According to ωB97M-V//r2SCAN+rVV10 with a CCSD(T) cluster correction, the reaction O-H* + SiMe3(OEt) → O-SiMe2(OEt)* + CH4 (first ligand exchange) on α-cristobalite SiO2(101) with 4.9 single silanols per nm² (1.63 nm² cell) (remark: not checked against measurements) has an adsorption energy before reaction (negative if bound) of -0.87 eV, a reaction energy with both reactants and products at infinite separation of -2.01 eV, an E_rxn with the gaseous product still adsorbed, relative to the separated reactants of -2.21 eV and a desorption energy E_des (gaseous product) of 0.19 eV. According to r2SCAN+rVV10, the etch step (*Ge)(*GeH)(*Si)Si(OH) + HBr(g) → (*Ge)(*GeH)SiBr(OH) + *SiH (HBr breaking the Si-Si back bond) on Si0.5Ge0.5(100) with Si–OH and Ge–H on every dimer, alternating between the two sides of the row (silicon atom with starting bonds of 1.66 Å to oxygen, 2.36 Å to silicon and 2.40 and 2.47 Å to germanium, losing the 2.36 Å bond, 1.22 nm² simulation cell) (remark: not checked against measurements; one random arrangement of the alloy) has a reactant adsorption energy (negative if bound) of -0.46 eV. According to r2SCAN+rVV10, the reaction N-H* + SiH3(NMe2) → N-SiH3* + HNMe2 (first ligand exchange) on β-phase Si3N4(0001) at coverages of 6.0 NH2 nm⁻² and 6.0 NH nm⁻² (computational cell spanning 1.50 nm^2) (remark: not checked against measurements) has a reactant adsorption energy (negative if bound) of -0.39 eV, an E_rxn (non-interacting reactants to non-interacting products) of -0.32 eV, a net energy change for adsorption plus surface reaction, starting from separated reactants and excluding product desorption of -0.61 eV and a desorption energy of the gaseous byproduct of 0.29 eV. According to RPBE//r2SCAN+rVV10, the reaction Si2Cl6(g) → Si2Cl5* + Cl* (dissociative adsorption) at the two atoms of one dimer (bare Si and bare Si) on otherwise H-covered Si(001)-2×1 (2.36 nm² cell) (remark: not checked against measurements) has a reactant adsorption energy (negative if bound) of 0.51 eV and an energy of reaction from isolated reactants to product of -1.37 eV. According to r2SCAN+rVV10, the etch step *HfF + HF(g) → *HfF-F + H (on 1 O) (HF splitting its H-F bond; once the site has reacted with 1 HF) on bare a-HfO2 (in-plane supercell area: 1.19 nm2) (remark: not checked against measurements; one patch of a glass that a learned potential made) has an adsorption energy before reaction (negative if bound) of -0.61 eV and an E(product) − E(separated reactants) of -0.55 eV. At the ωB97M-V//r2SCAN+rVV10 level, the reaction H2(g) + Cl* → H* + HCl(g) (exchange with a surface group; the molecule's H atom bonds to the surface group's Cl atom, and the rest of the molecule stays on the surface) at a surface Ga atom on otherwise H-covered GaN(0001) (H on three top atoms in four, a neighbouring Ga bears H, 1.05 nm² cell) (remark: not checked against measurements) shows an adsorption energy before reaction (negative if bound) of -0.31 eV and a reaction energy with both reactants and products at infinite separation of 1.14 eV. At the RPBE//r2SCAN+rVV10 level, the reaction H2(g) → H* + H* (dissociative adsorption) at two atoms of one trimer (bare As and bare As) on clean GaAs(111)B-(2×2) surface (1.66 nm² simulation cell) (remark: not checked against measurements) shows an adsorption energy before reaction (negative if bound) of 0.00 eV and an energy of the product relative to the separated reactants of 0.46 eV. According to r2SCAN+rVV10, the reaction Ga(CH3)3(g) + H* → Ga(CH3)2* + CH4(g) (exchange with a surface group; the molecule's C atom bonds to the surface group's H atom, and the rest of the molecule stays on the surface) at a surface N adatom on H-covered 2×2 AlN(0001) with adsorbed N adatoms (1.00 nm² simulation cell) (remark: not checked against measurements) has an adsorption energy before reaction (negative if bound) of -1.05 eV, a reaction energy with both reactants and products at infinite separation of -0.93 eV, an E_rxn with the gaseous product still adsorbed, relative to the separated reactants of -1.20 eV and a desorption energy E_des (gaseous product) of 0.27 eV. According to RPBE//r2SCAN+rVV10, the reaction MoCl5 → MoCl4* + Cl* (dissociative adsorption) on bare Cu(111) surface (0.88 nm² simulation cell) (remark: not checked against measurements) has an adsorption energy before reaction (negative if bound) of -0.82 eV, an energy of the product relative to the separated reactants of -0.76 eV and an energy of the product at the best site found, relative to the separated reactants of -0.84 eV. At the rev-vdW-DF2//r2SCAN+rVV10 level, the reaction BH3(g) → BH2* + H* (dissociative adsorption; BH2 goes to the Ge atom and H to the Si atom) at the two atoms of one dimer (bare Si and bare Ge) on clean Si0.75Ge0.25(001)-(2×1) surface, pseudomorphically strained to Si (−1.0% strain) (2.36 nm² simulation cell) (remark: not checked against measurements; one random arrangement of the alloy) shows an adsorption energy before reaction (negative if bound) of -1.58 eV. According to ωB97M-V//r2SCAN+rVV10, the reaction O-H* + Hf(NEtMe)4 → O-Hf(NEtMe)3* + HNEtMe (first ligand exchange) on hydroxylated (-111) surface of monoclinic ZrO2, bearing 4.5 bridging OH groups per square nanometre (1.33 nm² simulation cell) (remark: not checked against measurements) has an adsorption energy before reaction (negative if bound) of -2.41 eV, a reaction energy with both reactants and products at infinite separation of -2.56 eV, an E(separated products, best site found) − E(separated reactants) of -3.33 eV, an E_rxn with the gaseous product still adsorbed, relative to the separated reactants of -3.16 eV and a desorption energy E_des (gaseous product) of 0.60 eV. At the rev-vdW-DF2//r2SCAN+rVV10 level, the ligand transfer F* + Al(CH3)3 → CH3* + AlF(CH3)2, which hands CH3 to a top Ga atom (originally bonded to 3 F and 2 O; already with 2 CH3 in place of as many F; already 2.8 Å from its original site) on fluorinated β-Ga2O3(010), with 11.6 F per nm² (1.37 nm² cell) (remark: not checked against measurements; the surface is metastable, as it has a lower form) shows an adsorption energy before reaction (negative if bound) of -1.17 eV. According to ωB97M-V//r2SCAN+rVV10, the etch step (*Ge)2(*GeCl)GeCl + HCl(g) → (*Ge)(*GeCl)GeCl2 + *GeH (HCl breaking the Ge-Ge back bond) on Ge(100)-(2×1), with one Cl on each dimer atom (1.28 nm² cell) (remark: not checked against measurements) has an adsorption energy before reaction (negative if bound) of -0.15 eV and an E(product) − E(separated reactants) of 0.31 eV.